Simulation summary

| crystal | symmetry | system | method | remark | result |
|---|---|---|---|---|---|
| clean Al(111) single-crystal surface | - | ordered monolayer of the phosphonic acid C2H7O3P (R-PO(OH)2 → RPO3H* + ½ H2, R = ethyl) | BEEF-vdW on rev-vdW-DF2 geometries | this kind of calculation missed its lab check | packing density with the lowest energy per molecule among 3.63, 4.15 and 4.84 3.63 molecules/nm² |
| β-Si3N4(0001) (NH2: 6.0 nm⁻², NH: 6.0 nm⁻²) | - | etch step (*N)2(*NH)Ge(NH2) + HCl(g) → (*N)2(*NH)GeCl + NH3(g) (HCl replacing NH2; Ge in place of the reacting Si atom), 1.50 nm² cell | HSE06-D3(BJ)//r2SCAN+rVV10 with a ωB97M-V cluster correction | not checked against measurements | ΣE(isolated products) − ΣE(isolated reactants) -0.65 eV; reaction energy before product desorption (relative to isolated reactants) -0.91 eV; desorption energy of the gas-phase product 0.26 eV |
| near-interface O vacancy at SiO2 on fully relaxed Si0.5Ge0.5(001) | - | 0.1 Å into the Si0.5Ge0.5 from interface 1, total charge 0, reaction: Si-Si + H2 → Si-H + H-Si | r2SCAN + harmonic transition-state theory | one path at one site in one model; only H's modes are counted; no tunnelling; not checked against measurements | reverse H/D kinetic isotope effect at 125 °C 3.1; reverse H/D kinetic isotope effect at 400 °C 2.1 |
| uncovered (111) face of copper | - | surface Cu atom (bonded to 9 Cu, and to Ti of the adsorbate; 0.1 Å above the adsorbate-free surface's top heavy atom) beside intact adsorbed Ti(NMe2)4, coverage 0.67 per nm² | r2SCAN ΔSCF on r2SCAN+rVV10 geometries | its lab check passed, but had no case like this | Cu 2p3/2 core-level binding energy (CLBE, Fermi-level reference, aligned to one measured peak) 932.57 eV; E_B(Cu 2p3/2) − E_B(substrate Cu 2p3/2) -0.23 eV; Cu 2p3/2 XPS shift due to initial-state effects, measured from the substrate's own peak -0.33 eV; Cu 2p3/2 final-state shift vs. the substrate line 0.10 eV |
| P42/nmc polymorph of HfO2 with an overall cation-site Sr occupancy of 6.25%, a compensating O-site vacancy fraction of 3.12% and the dopants ordered to fill contiguous cation planes one at a time, perpendicular to the polar polymorph's c axis | - | stress-free, Hf30Sr2O62 cell | r2SCAN+rVV10 | this method missed its lab check; the tetragonal cell is distorted, and is tetragonal only on average | energy relative to the polar orthorhombic Pca2_1 phase 10.1 meV per formula unit |
| gas-phase dissociation W(CO)5(SMe2) → W(CO)4(SMe2) + CO | - | - | ωB97M-V//ωB97X-D3(BJ) | not checked against measurements | bond cleavage energy at 0 K 1.73 eV |
| non-crystalline In–Ga–Zn oxide with [In]:[Ga]:[Zn] = 2:1:3 | - | H on metal at an O vacancy holding two H (charge 0) | HSE06 on r2SCAN geometries | such values missed their lab check, which had only other elements; a learned potential made the glass | ²H quadrupole coupling e²qQ/h (C_Q), average magnitude over 14 sites 0.060 MHz; lowest absolute value of C_Q(²H) across 14 sites 0.034 MHz; ²H C_Q magnitude (max. of 14 sites) 0.091 MHz; variability (1 SD) in the magnitude of the ²H QCC (C_Q) across 14 sites 0.016 MHz; mean ²H abs(C_Q), 4 sites bonded to 2 In 0.048 MHz; mean abs(C_Q) of ²H over 3 sites coordinated by 1 In and 1 Zn 0.055 MHz |
| GaAs (gallium arsenide) | F-43m, No. 216 | manganese replacing gallium at the arsenic core of the Lomer edge dislocation, Burgers vector 1/2⟨110⟩, line along ⟨110⟩, glide plane (001), core structure: 5/7 ring, one defect per 16.0 Å of line | HSE06 on r2SCAN geometries | the same calculation in r2SCAN missed its lab check in Si; includes the potential of a charged line, which depends on the cell; the crystal between the cell's cores is strongly sheared | binding energy to the dislocation (positive = attractive) at a Fermi level 0.28 eV above the VBM 1.13 eV; binding energy to the dislocation (positive = attractive) at a Fermi level 0.69 eV above the VBM 1.13 eV |
| reaction Co(iPr-amd)2(g) + 3/2 chd(g) → Co(s) + 21/2 C2H4(g) + 4 HCN(g) | - | chd: 1,3-cyclohexadiene, iPr-amd: N,N'-diisopropylacetamidinate | RPBE//rev-vdW-DF2 | this method missed its lab check, putting depositions too far uphill | ΔE_elec of reaction 8.94 eV; reaction free energy ΔG(T = 200 °C, p_i = 1 bar for each gas) -1.78 eV; reaction free energy ΔG(T = 300 °C, p_i = 1 bar for each gas) -3.76 eV; reaction free energy ΔG(T = 400 °C, p_i = 1 bar for each gas) -5.73 eV |
| bare Ni(111) | - | ordered monolayer of the sulfonic acid C4H10O3S (R-SO3H → RSO3* + ½ H2, R = butyl), 3.21 molecules per nm², 1 per cell | optB88-vdW on rev-vdW-DF2 geometries | this kind of calculation missed its lab check; such changes were mostly too negative; noisy by about 0.05 eV | ΔΦ -0.05 eV |
| gas-phase dissociation Rh(acac) → Rh + acac | - | acac: acetylacetonato | CCSD(T)//ωB97X-D3(BJ) | not checked against measurements; a ground state's spin is unsure; an atom's spin-orbit lowering may be too small | bond cleavage energy at 0 K 3.35 eV |
| an O vacancy near the interface of orthorhombic HfO2(100) on amorphous SiO2 | - | 1.8 Å into the orthorhombic HfO2 from interface 1, total charge +1, reaction: H in the O vacancy → the vacancy + H on a nearby anion | DFT-HSE06 | one path at one site in one model; not checked against measurements | forward reaction barrier 3.09 eV; reverse energy barrier 0.31 eV; total-energy change from initial to final state 2.78 eV |
| wurtzite AlN with Mg and Hf substituting for 25% and 25% of all cations, respectively, and occupying entire [0001] cation columns | - | stress-free, Al24Mg12Hf12N48 cell, uniform polarization reversal through the layered hexagonal structure | HSE06 on r2SCAN+rVV10 geometries | not checked against measurements | barrier height for polarization switching 54.2 meV per formula unit |
| amorphous In-Ga-Zn oxide (In:Ga:Zn = 1:4:1) | - | Ga atom (bonded to 4 O; 3.50 Å from the defect) at an O vacancy (charge +2; the missing O was bonded to 1 Ga and 2 Zn; nearest metals Ga at 2.2 Å, Zn at 2.4 Å, Zn at 2.6 Å, Ga at 3.2 Å and Ga at 3.5 Å) | HSE06 on r2SCAN geometries | such values missed their lab check; a learned potential made the glass; includes a lasting rearrangement of the glass | quadrupole interaction constant C_Q of the ⁷¹Ga nucleus 11.0 MHz |
| wurtzite AlN co-doped with Ca (16.7% of cation sites) and Zr (16.7% of cation sites) | - | (0001) film at -2% biaxial strain, one quasi-random Al32Ca8Zr8N48 cell, lowest unconstrained path found for polarization reversal in 48 formula units | DFT (LDA) | not checked against measurements | barrier height for polarization switching 36.9 meV per formula unit |
| In2O3 (amorphous) | - | In atom (bonded to 5 O; 3.03 Å from the defect) at an O vacancy (charge +2; the missing O was bonded to 3 In; nearest metals In at 2.3 Å, In at 2.3 Å, In at 2.6 Å, In at 3.0 Å and In at 3.5 Å) | HSE06 on r2SCAN geometries | such values missed their lab check, which had only other elements; a learned potential made the glass; includes a lasting rearrangement of the glass | indium-115 quadrupolar coupling C_Q 209 MHz |
| elementary step CH3CH2CH* → CH3CH2C* + H* on the Al/Cu-terminated θ-CuAl2(101) surface | - | - | rev-vdW-DF2 | this method missed its lab check | activation energy (E_a) relative to the adsorbed reactant state 1.15 eV |
| MgO (magnesium oxide) | - | complex formed by a Sc dopant on a Mg site and a Li dopant on a Mg site, in its lowest form at each charge | DFT-HSE06 | not checked against measurements | relaxation volume in charge state +1 with the Fermi level at the valence band maximum 4.5 Å^3; relaxation volume ΔV_rel of the +1 charge state, Fermi energy at the conduction band edge 14.8 Å^3 |
| monoclinic HfO2 | P21/c | interstitial Mg, charge +2, no free-carrier scattering, 1e20 defects/cm³, 300 K, relaxation-time approximation | r2SCAN + T-matrix and Boltzmann transport | this method missed its lab check on dopants that give free carriers; the defect's scattering is probably a little low; the host's anharmonic force constants fit less well than usual | phonon frequency f_50 at 50% of the accumulated κ_ph 2.1 THz; MFP below which phonons contribute 50% of the lattice thermal conductivity 41 nm |
| α-cristobalite SiO2(101) slab bearing 4.9 single silanols (≡Si-OH) per square nanometer of surface | - | band of the bend of OH bonded to Si (one mode per cell) at the reacting site after the step O-SiMe3* + InMe3 → O-InMe2* + SiMe4 (earlier: SiMe3(NMe2) binds at O-H and loses NMe2 as HNMe2), 1.6 nm² cell | rev-vdW-DF2 | such values missed their lab check in r2SCAN+rVV10; the product may have lower forms | ν̃_harm 1080 cm⁻¹ |
| bare Ir(111) | - | band of the O-H stretch of weakly hydrogen-bonded OH bonded to two Ir (one mode per cell) at the reacting site after the step H2O → OH* + H* (H2O dissociates at a bond to H), 1.0 nm² cell | r2SCAN+rVV10 | not checked against measurements; the product may have lower forms | IR intensity per cell with the field normal to the surface 6.5 km/mol |
| amorphous phase of As2Se3 | - | reaction As-As + HF → As-F + H-As of one molecule with one As-As bond, at one 2.46 Å bond picked as typical, with the attacked As bonded to 2 Se and 1 As, and the leaving As to 2 Se and 1 As at angles of 88° and 105° to the bond | PBE0-D3(BJ) on r2SCAN+rVV10 geometries | a learned potential made the glass; the highest of 2 saddles | calculated transition-state band gap at Γ 2.55 eV |
| adsorbate-free InP(110) | - | band of the rock of CH3 bonded to Si (mixed with the antisymmetric Si-C stretch of CH3 bonded to Si; the 4th highest in wavenumber of 4 such; 2 modes per cell) at the reacting site after the step SiMe3(NMe2) → SiMe3* + NMe2*, 1.5 nm² cell | rev-vdW-DF2 | not checked against measurements; the product may have lower forms | IR intensity per cell with the field normal to the surface 0.5 km/mol |
| Ni-Al compound Ni2Al3 | P-3m1, No. 164 | vacancy-mediated Nb diffusion, on Al's site, paired with a vacancy of Al | RPBE on r2SCAN geometries | the same calculation in r2SCAN missed its lab check; a structure wasn't relaxed in its final electronic state; an upper bound | activation energy for diffusion with a frozen-in vacancy concentration 0.50 eV |